Simulation summary

With DFT-HSE06, we obtain for the vacancy–germanium complex (V_N–Ge_Al) in aluminum nitride (AlN) (charge -1, spin 1/2, about Cs symmetry) (remark: this charge is never the stable one) a total spin population on the Al atoms of 0.60 electrons, a total spin population on the Ge atoms of 0.10 electrons and a total spin population on the N atoms of 0.30 electrons.